First-principles data

Q: What does HSE06-D3(BJ)//r2SCAN+rVV10 give for the reaction O-AlMeCl* + H → O-AlCl* + CH4 (ligand's removal by a hydrogen atom; following O-H* + AlMe2Cl → O-AlMeCl* + CH4; the grafted Al is bonded to one O and one OH of the surface) on (101) face of α-cristobalite (SiO2) bearing 4.9 single silanols (≡Si–OH) per square nanometre (1.63 nm² supercell)?
A: The slab LUMO energy relative to vacuum after the reaction step (any gaseous product removed) is -2.64 eV.